| Compound | Space group | System | Method | Remark | Result |
|---|---|---|---|---|---|
| Ni6InSn | P-6m2 | neutral Ni vacancy (site 2 of 2), supercell of 24 atoms | AM05 | - | electronic density of states near the Fermi level (within about 0.4 eV) 1.111 states/eV per atom |
| Pt3Au2Cu4 | C2/m | neutral Pt-on-Cu antisite (next to 3 Au, 3 Cu and 6 Pt), 36-atom cell | r2SCAN+SOC | - | electronic density of states near the Fermi level (within about 0.4 eV) 0.470 states/eV per atom |
| Mg4Pt4ZnIn3 | P-43m | - | DFT (PBEsol) | - | electronic density of states near the Fermi level (within about 0.4 eV) 0.417 states/eV per atom; highest Γ-point phonon frequency of the simulation cell 257.8 1/cm |
| MoVS2Se2 | Pm | neutral S antisite on the Mo site (next to 4 S and 2 Se), supercell of 24 atoms | r2SCAN+D3(BJ) | - | electronic density of states near the Fermi level (within about 0.4 eV) 0.275 states/eV per atom; electron spin polarization in an energy window around EF -25.34 %; total spin moment ms of the cell 3.918 μ_B; maximum atom-resolved spin moment 1.001 μ_B |
| ordered Sr0.5Ca0.5CuP | P-3m1 | - | r2SCAN-L | doubtful: the average over energy may be far from the value at the Fermi level itself, and can even change the other way | electronic density of states near the Fermi level (within about 0.4 eV) 0.152 states/eV per atom |
| Pd3In2S2 | R-3m | Se substituting for S, substituted fraction x = 1/8 | HSE06 hybrid DFT | - | electronic density of states near the Fermi level (within about 0.4 eV) 0.326 states/eV per atom |
| YRhAl5 | P4/mmm | - | r2SCAN+SOC | - | electronic density of states near the Fermi level (within about 0.4 eV) 0.259 states/eV per atom |
| CuGaGe | F-43m | Al substituting for Ga, substituted fraction x = 1/8 | LDA+SOC | - | electronic density of states near the Fermi level (within about 0.4 eV) 0.337 states/eV per atom |
| CsCl-type iron monoaluminide | - | Pt substituting for Fe, doped with 6.25% platinum | r2SCAN meta-GGA | doubtful: the cells may be in different spin or electronic states, so their differences needn't come from the stated change | electronic density of states near the Fermi level (within about 0.4 eV) 0.727 states/eV per atom; electron spin polarization in an energy window around EF -51.34 %; total spin moment ms of the cell 18.04 μ_B; maximum atom-resolved spin moment 2.190 μ_B |
| Zr3CoPtNiAl3 | P3 | neutral O interstitial, supercell of 27 atoms | DFT-LDA | - | electronic density of states near the Fermi level (within about 0.4 eV) 0.527 states/eV per atom |
| YZrCu4Si4 | P4/mmm | - | DFT (PBEsol) | - | electronic density of states near the Fermi level (within about 0.4 eV) 0.220 states/eV per atom; polycrystalline shear modulus in the Voigt-Reuss-Hill approximation 80.52 GPa; isotropic Young's modulus in the Voigt–Reuss–Hill (VRH) scheme 203.4 GPa; elastic modulus C11 235.3 GPa; elastic modulus C12 71.89 GPa; elastic modulus C13 109.3 GPa |
| CeMo2CSi2 | P4/mmm | As substituting for Si, 1 in 8 | r2SCAN meta-GGA | - | electronic density of states near the Fermi level (within about 0.4 eV) 1.268 states/eV per atom |